Cd₂Cu₉Ge (P4/mmm) by r2SCAN → formation energy per atom 0.06 eV/atom
AlMg₂Zn (P6₃/mmc) by PET-OMat-S (machine-learned potential) → formation energy per atom 0.03 eV/atom